We ran r2SCAN on a (1 1 0)-oriented tetragonal Co2NbSc surface in P4/mmm, no. 123 (6.4 Å thick layer) (remark: doubtful) and found that its work function is 3.95 eV.
When the (11-20) surface of Sc3HfPd4 in R-3m (6.9 Å film) is calculated with PBEsol, the work function is 3.70 eV.
When rhombohedral Au4Ba3 in R-3, no. 148 is calculated with HSE06, the density of states within about 0.4 eV of the Fermi level is 0.493 states/eV per atom.
When a (11-20)-oriented trigonal Zn3MgSe3Te surface in P3m1, no. 156 (10.3 Å thick layer) is calculated with PBEsol, the surface energy is 0.33 J/m².
We ran AM05 on Co3NiMn4 in Im-3m (remark: doubtful: it includes the strain energy of another functional's geometry) and found that its energy of mixing from NiMn and CoMn in the Pm-3m structure is 9.195 meV/atom.
When a neutral V vacancy (site 2 of 5) in V11Fe in C2/m (24-atom cell, Fe-rich) is calculated with PET-OMat-S (machine-learned potential), the defect formation energy is 2.57 eV.
When Zn substituting for In in Pd7In in Fm-3m (1 in 4) is calculated with PBEsol, the density of states within about 0.4 eV of the Fermi level is 1.188 states/eV per atom.
When AuAgIn in P4/nmm is calculated with r2SCAN, the lattice constant a is 3.640 Å, the lattice constant c is 8.750 Å, the density is 12.02 g/cm³, the mean distance to the nearest neighbour is 2.904 Å and the shortest distance between two atoms is 2.899 Å.